Computed values

With ωB97M-V/SMD//B3LYP-D4, we obtain for TS2 for the aqueous HF cleavage of the Zr-N bond in the Zr(OH)₃-NHZr(OH)₃ cluster modelling an oxidized Zr nitride surface (3 further explicit waters, etchant at 1 mol/L, a path on which the metal first binds the new group; at this point: Zr-N breaks) a Zr–N(leaving group) Wiberg bond index of 0.06, an intrinsic atomic orbital partial charge on the central zirconium atom of 1.82 e and an IAO atomic charge on the departing N atom of -0.97 e.